Simulation summary

With r2SCAN+rVV10, we obtain for Fe7Al2 intermetallic (P-3m1, No. 164) an electronic DOS in a window of about ±0.2 eV centered on the Fermi energy of 0.499 states/eV per atom, a spin polarization around the Fermi energy of -40.91 % and a maximum local spin moment of 2.603 μ_B.
With r²SCAN, we obtain for ZnSiAs2 (Pna2_1, No. 33) an ω_max(Γ) of the simulation cell of 407.9 1/cm.
Calculations on AlGa3N3Sb (R3m, No. 160) with SCAN yield an electronic DOS in a window of about ±0.2 eV centered on the Fermi energy of 0.270 states/eV per atom.
With HSE06, we obtain for Zn2SnTe4 (zinc tin telluride) (I-4, No. 82) a θ_D from the mean sound velocity of 188.6 K.